Computed values

DFT (r2SCAN) gives W6Ni3Si4 in C2/m a magnetic moment of 0.0 μB/atom.
r2SCAN+rVV10 predicts that Tl3OI in R-3m has a magnetic moment of 0.0 μB/atom.
optB86b-vdW gives KBaAs in P63/mmc a magnetic moment of 0.0 μB/atom.
HSEsol predicts that Rb2AgCl3 in Pnma has a magnetic moment of 0.0 μB/atom.
DFT (r2SCAN) gives KMn4AsSe3 in Pmc21 a magnetic moment of 0.0 μB/atom.
r2SCAN+rVV10 gives Pb3HgBr6 in C2/m a magnetic moment of 0.0 μB/atom.
r2SCAN+rVV10 gives Mn2O3F in Amm2 a magnetic moment of 0.0 μB/atom.
DFT-PBE gives Re3Si4As3 in Im-3m a magnetic moment of 0.0 μB/atom.
hybrid DFT (HSE06) predicts that ScPtP in Pnma has a magnetic moment of 0.0 μB/atom.
DFT (r2SCAN) predicts that Sr2PdAs in Fm-3m has a magnetic moment of 0.0 μB/atom.
DFT (r2SCAN) predicts that Cu2S (copper(I) sulfide) in Pn-3m has a magnetic moment of 0.0 μB/atom.
DFT (r2SCAN) predicts that La3GdO4Cl4 in Pmm2 has a magnetic moment of 0.0 μB/atom.
hybrid DFT (HSE06) gives LiLuWO5 in P21/c a magnetic moment of 0.0 μB/atom.
DFT (r2SCAN) gives NaAgBi2S4 in Imma a magnetic moment of 0.0 μB/atom.
r2SCAN+rVV10 predicts that CsAlTi2O6 in Immm has a magnetic moment of 0.0 μB/atom.
DFT (r2SCAN) predicts that Ba2TbVO6 in Fm-3m (remark: 4f moments left out) has a magnetic moment of 0.0 μB/atom.
DFT-PBE predicts that LaCo2 in R-3m has a magnetic moment of 0.0 μB/atom.
DFT-PBE gives CoWOF6 in Cm a magnetic moment of 0.0 μB/atom.
DFT-PBE predicts that KNi2TeO6 in P21 has a magnetic moment of 0.0 μB/atom.
r2SCAN+U gives K2NiOsO6 in Fm-3m a magnetic moment of 0.0 μB/atom.
r2SCAN+rVV10 predicts that Cs2Bi4S7 in C2/m has a magnetic moment of 0.0 μB/atom.
DFT (r2SCAN) gives LiMgMn2S4 in Imma (remark: the magnetic order is undecided) a magnetic moment of 0.0 μB/atom.
r2SCAN+rVV10 predicts that tetragonal CsAuCl3 perovskite in I4/mmm has a magnetic moment of 0.0 μB/atom.
DFT (r2SCAN) predicts that LaY2C6 in C2/m has a magnetic moment of 0.0 μB/atom.
DFT (r2SCAN) predicts that Ba6Au2Pb in Immm has a magnetic moment of 0.0 μB/atom.
DFT-PBE gives Li5CuN2 in P6/mmm a magnetic moment of 0.0 μB/atom.
r2SCAN+U gives CaLaFeO4 in I4mm a magnetic moment of 0.0 μB/atom.
r2SCAN+rVV10 predicts that RbOsCl6 in P4/nmm has a magnetic moment of 0.0 μB/atom.
DFT (r2SCAN) gives ordered Cs0.5K0.5TaSi2O7 in Amm2 a magnetic moment of 0.0 μB/atom.
r2SCAN+rVV10 predicts that Na2BeS2 in Ibam has a magnetic moment of 0.0 μB/atom.
DFT-PBE predicts that SrGeN2 in P21/c has a magnetic moment of 0.0 μB/atom.
r2SCAN+U gives Cs3Fe2W9O30 in P1 (remark: the magnetic order is undecided) a magnetic moment of 0.0 μB/atom.